Computed values

OH-terminated amorphous SiO2 (4.1 OH nm⁻²), etch step (*O)3Si(OH) + H2O(g) + NH3(g) → (*O)2Si(OH)2 + *OH + NH3(g) (H2O breaking the Si-O back bond, with NH3 as the proton's relay), reaction site: Si, initial bonds to O: 1.59, 1.62, 1.64 and 1.65 Å, bond broken: 1.62 Å, cell area: 1.45 nm²
functional: r2SCAN+rVV10
remark: not checked against measurements; one patch of a glass that a learned potential made; one site of one small amorphous model; the surface is metastable, as it has a lower form
co-adsorption energy of both molecules before reaction (negative if bound): -1.59 eV
reaction energy (from the separated reactants to the separated products): 0.11 eV
reaction energy (from the separated reactants to the separated products, at the best site found): -1.29 eV
reaction energy (from the separated reactants to the adsorbed products, before desorption): -0.73 eV

Si(100)-(2×1), with one Cl on each dimer atom, etch step (*Si)2(*SiCl)SiCl + H2O(g) + H2O(g) → (*Si)2(*SiCl)Si(OH) + HCl(g) + H2O(g) (H2O replacing Cl, with a second H2O as the proton's relay), 1.18 nm² cell
functional: RPBE//r2SCAN+rVV10
remark: not checked against measurements
co-adsorption energy of both molecules before reaction (negative if bound): 0.65 eV
reaction energy (from the separated reactants to the separated products): 0.07 eV
reaction energy (from the separated reactants to the adsorbed products, before desorption): -0.11 eV
desorption energy of both gaseous products: 0.17 eV

β-Si3N4(0001) (NH2: 6.0 nm⁻², NH: 6.0 nm⁻²), etch step (*N)2(*NH)SiBr + HF(g) + H2O(g) → (*N)2SiBrF···*NH2 + H2O(g) (HF adding across the Si-N back bond (to *NH), with H2O as the proton's relay), lateral cell size: 1.50 nm²
functional: r2SCAN+rVV10
remark: not checked against measurements
co-adsorption energy of both molecules before reaction (negative if bound): -1.26 eV

Si0.5Ge0.5(100)-(2×1), with one H on each dimer atom, etch step (*Ge)Ge(OH)3 + H2O(g) + H2O(g) → *GeH + Ge(OH)4(g) + H2O(g) (H2O breaking the last Ge-Ge back bond, with a second H2O as the proton's relay; once the site has reacted with 2 H2O), in-plane supercell area: 1.22 nm2
functional: rev-vdW-DF2//r2SCAN+rVV10
remark: not checked against measurements; one random arrangement of the alloy
co-adsorption energy of both molecules before reaction (negative if bound): -0.97 eV
reaction energy (from the separated reactants to the separated products): 0.33 eV
reaction energy (from the separated reactants to the adsorbed products, before desorption): -0.50 eV
desorption energy of both gaseous products: 0.83 eV